Computed values

DFT-PBE run on Ta2As3P (space group C2/m) finished: mean Ta–neighbor distance (9 nearest neighbors) = 2.721 angstrom